Simulation summary

Compound	Space group	Case	Functional	Remark	Result
gas-phase ligand exchange Nb((CH3)3CN)(N(CH3)2)3 + BCl3 → Nb((CH3)3CN)(N(CH3)2)2Cl + BCl2N(CH3)2	-	-	PBE0-D3(BJ)//ωB97X-D3(BJ)	not checked against measurements	reaction enthalpy at 298 K -166.6 kJ/mol
Cu2O	Pn-3m	Mg on Cu's site next to a vacancy of O, charge -1, atom: O with 1 Mg at 1.90 Å and 3 Cu at 1.90 to 2.23 Å, part of the defect	PBEsol ΔSCF on r2SCAN geometries	such values missed their lab check; less sure, as charge may have moved towards the hole	core-level O 1s binding-energy shift (relative to the perfect crystal) -2.89 eV
Zn2SnO4 (P4122) with In/(In+Zn) = 3.12% (7.7×10²⁰ cm⁻³)	-	periodic array of neutral dopants, site beside 6 O, at the undoped r2SCAN lattice, site symmetry 2, no spin-orbit coupling	r2SCAN	the same calculation in HSE06 missed its lab check; another form is close in energy, and other methods may prefer it	calculated change in the band gap on doping (between the host-like band edges) -0.046 eV
near-interface O vacancy with 2 N substituted for 2 O beside it, for amorphous HfO2 on amorphous InGaZn4O7	-	0.2 Å into the amorphous HfO2 from interface 1	HSE06	one site in one model; the defect moves or rebonds away from this site; a lower structure may be missing; involves a charge at which two N have bonded as N2 or its anion; its depth differs with its charge; not checked against measurements	passivation reaction energy (negative if exothermic) exchanging atoms with N2 molecules and O2 molecules (Fermi level at mid-gap of amorphous InGaZn4O7) 2.51 eV
one H2S molecule on free-standing monolayer h-BN with a 13-atom hole (the three rings about one B) whose 9 rim atoms each carry one H	-	in its physisorption well	r2SCAN+rVV10	-	calculated gap between the filled and empty levels at Γ (in a periodic sheet of 92 atoms) 4.70 eV
alpha-quartz SiO2	-	S-C pair (SO–CSi), in its lowest form at each charge	DD-r2SCAN	its two charges lie on unlike sites or axes; not checked against measurements	transition level above valence band (+1/0) 3.81 eV; pressure coefficient of the transition level's height above the valence band (+1/0) -44 meV/GPa; pressure coefficient of the transition level's depth below the conduction band (+1/0) 173 meV/GPa
β-Si3N4(0001) with 6.0 NH2 and 6.0 NH per nm²	-	reaction N-SiH2(NEt2)* + NH2 → N-SiH(NH2)(NEt2)* + H (ligand's substitution by a radical; following N-H* + SiH2(NEt2)2 → N-SiH2(NEt2)* + HNEt2; the grafted Si is bonded to one NH of the surface), 1.50 nm² cell	transition-state theory on r2SCAN+rVV10	not checked against measurements; a barrierless path may exist; a higher saddle may lie on the way; a lower path may exist; an electron probably moves on adsorption; the surface has already gained unpaired spins	log10 of the rate constant of crossing the barrier in s⁻¹ (from the adsorbed state, 100 °C) 5.6; log10 of the rate constant of crossing the barrier in s⁻¹ (from the adsorbed state, 200 °C) 7.2; log10 of the rate constant of crossing the barrier in s⁻¹ (from the adsorbed state, 300 °C) 8.3; log10 of the rate constant of crossing the barrier in s⁻¹ (from the adsorbed state, 400 °C) 9.0
a free-standing (101) film of 8 cation layers cut from polar orthorhombic (Pca21) ZrO2	-	polar axis c, with 3 × (O replaced by NH) on each face per 37 Å² cell	LDA on r2SCAN+rVV10 geometries	not checked against measurements; includes the effect of the field from its faces' net charge; the bare film is only metastable; it may have no barrier to the lower form; only metastable	energy change from the bare film (per O replaced by NH, taking up NH3 and giving off H2O, negative if favorable) 0.912 eV
near-interface V_C for SiO2 on polar-face 4H-SiC (model 3)	-	3.2 Å into the 4H-SiC from interface 2, the C face, (000-1), of 4H-SiC against SiO2, at a site bonded to 4 Si, Fermi level at the VBM of 4H-SiC, against graphite	HSE06	one site in one model; not checked against measurements	formation energy (charge +2) 1.79 eV
F-terminated amorphous HfO2 (6.7 F nm⁻²)	-	surface Hf atom (bonded to 5 O and F, and to Cl of the adsorbate; 3.2 Å below the adsorbate-free surface's top heavy atom) beside reacted HCl (split into Cl (on Hf) and H (on O)), coverage 0.84 per nm²	r2SCAN ΔSCF on r2SCAN+rVV10 geometries	its lab check passed, but had no case like this; one small patch, and a learned potential made the glass; the surface is metastable, as it has a lower form; its calibration, in a metal, may not carry over; other products may be lower; less sure for a transition metal in a compound	core-level Hf 4f7/2 binding energy (from the vacuum level of the adsorbate-free surface, calibrated to one measured line) 22.40 eV
Sr-substituted Pbca Hf0.5Zr0.5O2 (antipolar orthorhombic), Sr/(all cations) = 6.25%, compensating O vacancy site fraction = 3.12%	-	clamped to the polar phase's (111) plane at -2% biaxial strain, in its own lowest orientation, one quasi-random Hf15Zr15Sr2O62 cell	HSE06 on r2SCAN+rVV10 geometries	not checked against measurements	highest filled level relative to the polar Pca21 film's (aligned at the anions) -0.10 eV; lowest empty level relative to the polar Pca21 film's (aligned at the anions) 0.17 eV
silicon (111) surface terminated with one OH group per outermost atom	-	band of the Si-O stretch of OH bonded to Si (mixed with the motion of the slab's own bonds; the lower in wavenumber of 2 such; 7 modes per cell) at the reacting site before the step O-H* + HfCl4 → O-HfCl3* + HCl, 1.2 nm² cell	r2SCAN+rVV10	not checked against measurements; an idealized termination	infrared intensity (per cell, field normal to the surface) 0.7 km/mol
gas-phase formation of Zr(NH2)2F2 and HF from Zr(NH2)F3 and NH3 by protonolysis	-	-	collision-limit rate theory on CCSD(T)//ωB97X-D3(BJ)	the same calculation in ωB97M-V missed its lab check on rates; no saddle was found, and the real rate may be far lower	log10 of an upper bound on the rate constant in cm³ molecule⁻¹ s⁻¹ (100 °C, high-pressure limit) -24.8; log10 of an upper bound on the rate constant in cm³ molecule⁻¹ s⁻¹ (200 °C, high-pressure limit) -21.5; log10 of an upper bound on the rate constant in cm³ molecule⁻¹ s⁻¹ (300 °C, high-pressure limit) -19.3; log10 of an upper bound on the rate constant in cm³ molecule⁻¹ s⁻¹ (400 °C, high-pressure limit) -17.7
hydroxylated α-Al2O3(0001), with 15.3 bridging OH per nm²	-	reaction O-H* + Ge2H6 → O-GeH3* + GeH4 (first ligand exchange; GeH3 = germyl), 1.37 nm² cell	HSE06-D3(BJ)//r2SCAN+rVV10	not checked against measurements	adsorption energy before reaction (negative if bound) -0.52 eV; reaction energy (from the separated reactants to the separated products) 0.16 eV; reaction energy (from the separated reactants to the separated products, at the best site found) -0.07 eV; reaction energy (from the separated reactants to the adsorbed products, before desorption) -0.23 eV; desorption energy of the gaseous product 0.39 eV
Y-for-Zr substitution in amorphous Zr41Si11N48	-	mean over sites	r2SCAN	a learned potential made the glass	Bader charge of Y 1.90 e; Bader volume of Y 13.6 Å³; magnetic moment of Y 0 μB; distance from Y to its nearest atom 2.25 Å
SiC (polytype 3C, space group F-43m, dopant Tl, Si-site dopant occupancy 6.25%, concentration 3.0×10²¹ cm⁻³)	-	periodic array of neutral dopants, at the undoped r2SCAN lattice, no spin-orbit coupling	HSE06 on r2SCAN geometries	not checked against measurements; its carriers are neither clearly free nor bound; the valence band edge is ill-defined	calculated mean energy of the impurity band in the gap (above the valence band edge) 0.21 eV; calculated bottom of the impurity band in the gap (above the valence band edge) -0.04 eV; calculated top of the impurity band in the gap (above the valence band edge) 0.43 eV; filling of the impurity band in the gap 58 %; share on Tl of the impurity band in the gap 14 %; share on Tl's neighbors of the impurity band in the gap 35 %